Simulation summary

Task: estimate the r2SCAN result for tetragonal CsIF(001) surface (space group I4/mmm) (10.5-Å-thick slab).
Answer: ⟨dNN⟩ 2.692 Å, distance between the top and bottom atomic planes of the slab 7.763 Å and minimum distance between any two atoms 2.567 Å

Q: What does HSE06 give for the (100) surface of Mg2Zn3Se5 (space group I-4m2) (8.1 Å film)?
A: The ⟨dNN⟩ is 2.446 Å, the distance between the top and bottom atomic planes of the slab is 6.637 Å and the minimum distance between any two atoms is 2.411 Å.

Q: What does r2SCAN give for the (11-20) surface of LaIrAs2 (space group R-3m) (10.2 Å film)?
A: The ⟨dNN⟩ is 2.596 Å, the distance between the top and bottom atomic planes of the slab is 8.400 Å and the minimum distance between any two atoms is 2.392 Å.

Q: What does r2SCAN give for the (100) surface of Pd2Ge (space group I4/mmm) (13.9 Å film)?
A: The ⟨dNN⟩ is 2.497 Å, the distance between the top and bottom atomic planes of the slab is 12.12 Å and the minimum distance between any two atoms is 2.451 Å.